Calculated properties

formula, space group, functional, result
Y4MgPdZn2, R-3m, r2SCAN, mean Bader atomic volume of yttrium 18.2 Å^3; mean Bader atomic volume of magnesium 15.2 Å^3; mean Bader atomic volume of palladium 32.2 Å^3; mean Bader atomic volume of zinc 33.2 Å^3
Sr2Pt4CuAs3, P-4m2, r2SCAN, product of resistivity and electron mean free path along the least favourable axis 26.7 ×10⁻¹⁶ Ω m²
Mg5MnS6, C2/m, r2SCAN, density-of-states mass of conduction electrons 3.0 m_e; effective density of states in the conduction band at 300 K 1.3e+20 cm^-3; energy separation to the next conduction band of the same spin 0.01 eV; effective hole mass 2.2 m_e; hole density-of-states effective mass 2.8 m_e; N_V (300 K) 1.2e+20 cm^-3
CaP15, P-1, r2SCAN+rVV10, incompressibility 33 GPa
C12H22N6O10, P-1, r2SCAN+rVV10, n(N 2p) per atom summed over filled states 3.7; occupied N 2p band center relative to the valence band maximum -4.48 eV
ZnTiSiO5, Cc, r2SCAN, incompressibility 133 GPa
MnCr2AsO8, Cmmm, r2SCAN+U, magnetic moment per atom 0.17 Bohr magnetons per atom
MgSnSb, P21/m, r2SCAN+rVV10, n(Sn 5s) per atom summed over filled states 1.5; mean energy of the filled tin 5s states measured from the Fermi level -7.23 eV; n(Sn 5p) per atom summed over filled states 2.5; n(Sb 5s) per atom summed over filled states 1.8; mean energy of the filled antimony 5s states measured from the Fermi level -9.29 eV; n(Sb 5p) per atom summed over filled states 4.3
anti-bixbyite zinc nitride, -, r2SCAN, electric field gradient V_zz at Zn 8.05 ×10²¹ V/m²; Zn-site field-gradient asymmetry parameter 0.80; unsigned quadrupole coupling constant (QCC) of Zn 23.8 MHz; highest pure quadrupole resonance frequency of zinc 6.49 MHz
C11H10O5, P21, r2SCAN+rVV10, stiffness coefficient c46 1.0 GPa
Zr4RhZn, P4/mmm, r2SCAN, modulus of rigidity 50.0 GPa; Young's modulus (Y) 132 GPa; Poisson's ratio 0.32; ρ 7.45 g/cm3; B 121 GPa; A_U 0.34
BaAuF6, C2/m, r2SCAN, volume per atom 17.2 Å³/atom